When Mg2FeAsO6 [R3] is calculated with r2SCAN+U, the highest lattice vibrational frequency is 743 cm^-1, the maximum ωLO(Γ) is 736 cm^-1, the mean vibrational frequency is 409 cm^-1, the Debye characteristic temperature from the first moment of the phonon spectrum is 785 K, the largest phonon band gap is 52 cm^-1 and the zero-point energy is 76.1 meV/atom.

We ran r2SCAN+rVV10 on LaInTe2 [Amm2] and found that its highest lattice vibrational frequency is 173 cm^-1, its maximum ωLO(Γ) is 168 cm^-1, its mean vibrational frequency is 96 cm^-1, its Debye characteristic temperature from the first moment of the phonon spectrum is 185 K, its largest phonon band gap is 10 cm^-1 and its zero-point energy is 17.9 meV/atom.